| compound | symmetry | functional | result |
|---|---|---|---|
| trigonal ordered Ga₀.₈₇₅Al₀.₁₂₅Se | P3m1 | r2SCAN+D3(BJ) | effective mass of electrons 0.44 m0 |
| cubic intermetallic NbMoRuCo | F4̄3m | PBEsol | lattice parameter a 6.079 Å; mass density 10.32 g cm⁻³; nearest-neighbor distance averaged over all atoms 2.632 Å; shortest Mo nearest-neighbour distance 2.632 Å; first-shell Mo bond distance (max.) 2.632 Å |